Simulation summary

formula; case; theory; remark; result
Rh(CH2CHCHCH2)Cp adsorbed on Rh(211) precovered with 1.7 (Cp) per nm²; surface cell area 1.78 nm²; RPBE//rev-vdW-DF2; "the same calculation in rev-vdW-DF2 missed its lab check on clean surfaces; the search may have missed a lower arrangement of the layer"; "formation energy (against Rh(CH2CHCHCH2)Cp(g)) 0.51 eV; change in adsorption energy from the clean surface (positive if weaker) 1.76 eV"
atomic Si adsorbed on Si-terminated Mo3Si(110) precovered with 5.9 O per nm²; surface cell area 1.35 nm²; RPBE//rev-vdW-DF2; the same calculation in rev-vdW-DF2 missed its lab check on clean surfaces; "formation energy (against SiH4(g) and H2(g)) 0.00 eV; change in adsorption energy from the clean surface (positive if weaker) 0.29 eV"
SiH₃SiHSiH₃/CH₃-covered tetragonal WSi₂(112) (Si-terminated, 4.8 CH₃/nm²); surface cell area 1.24 nm²; r2SCAN+rVV10//rev-vdW-DF2; "the same calculation in rev-vdW-DF2 missed its lab check on clean surfaces; the layer rearranges into a higher form than its reference, and a lower one may exist"; "formation energy (against SiH4(g) and H2(g)) 0.33 eV; change in adsorption energy from the clean surface (positive if weaker) 1.48 eV"
an O vacancy near the interface of HfO2 on GaN(0001); 3.3 Å into the amorphous HfO2 from interface 1, the Ga face, (0001), of GaN against HfO2, at a site bonded to 4 Hf, Fermi level at the VBM of GaN, against O2 molecules; HISS; "one site in one model; not checked against measurements"; "formation energy (charge +1) 3.56 eV; formation energy (charge -1) 11.24 eV"
Cl_O defect in a-In-Ga-Zn-O with a cation ratio of In:Ga:Zn = 10:1:1; for EF at the conduction band minimum and ½Cl₂ and ½O₂ reservoirs, at the oxygen site formerly bound to gallium at 1.86 and 1.87 Å and zinc at 1.97 Å; HISS; "a learned potential made the glass; not checked against measurements; one site in one model"; formation energy (charge +1) 0.72 eV
N adatom on Ir(111) precovered with 2.9 CH₂CHCH₂ per nm²; surface cell area 1.03 nm²; optB88-vdW//rev-vdW-DF2; the same calculation in rev-vdW-DF2 missed its lab check on clean surfaces; "formation energy (against NH3(g) and H2(g)) 0.42 eV; change in adsorption energy from the clean surface (positive if weaker) -0.10 eV"
atomic H adsorbed on Si-terminated C54-TiSi2(111) precovered with 6.6 I per nm²; surface cell area 1.36 nm²; r2SCAN+rVV10//rev-vdW-DF2; "the same calculation in rev-vdW-DF2 missed its lab check on clean surfaces; the surface itself rearranges"; "formation energy (against H2(g)) -0.08 eV; change in adsorption energy from the clean surface (positive if weaker) 0.23 eV"
Si substituting for Al near the a-Al₂O₃/a-InGaZnO₄ interface; 0.5 Å into the amorphous Al2O3 from interface 2, at a site bonded to 4 O, Fermi level at the VBM of amorphous InGaZnO4, against Si and fcc Al; DFT-r2SCAN; "one site in one model; not checked against measurements"; formation energy (charge +1) -1.22 eV
SiH₃SiH₂ on Ru(10-15) in the presence of preadsorbed acac (1.8 ligands/nm²); 1.69 nm² cell, acac: acetylacetonate; RPBE//rev-vdW-DF2; "the same calculation in rev-vdW-DF2 missed its lab check on clean surfaces; an adsorbate has partly split; an adsorbed state may be short-lived"; formation energy (against SiH4(g) and H2(g)) -3.19 eV
AlCp adsorbed on Al/Cu-terminated η2-CuAl(001) (axes b < c < a); -; r2SCAN+rVV10//rev-vdW-DF2; the same calculation in rev-vdW-DF2 missed its lab check; "formation energy (against AlCp(g)) -1.39 eV; formation energy (against Al(s), CH4(g) and H2(g)) 6.35 eV"
Ni(CH3N(CH3)CH2CHN(CH3)CH3) adsorbed on Ni/Si-terminated NiSi(010) (axes b < a < c); -; rev-vdW-DF2; this method missed its lab check; formation energy (against Ni(s), CH4(g), NH3(g) and H2(g)) 3.43 eV
interstitial oxygen in low-density amorphous InGaZnO₄ (5.53 g/cm³); at a site where it rests at charge 0 as a peroxide ion, with O bonded to Zn at 2.00 Å, In at 2.16 Å, and O bonded to Zn at 2.06 Å, Zn at 2.11 Å, In at 2.28 Å, Fermi level at the conduction band minimum, against ½O2; HISS; "a learned potential made the glass; not checked against measurements, and a related check on crystals missed; a single hole may be bound too weakly; one site in one model"; formation energy (charge -1) -0.14 eV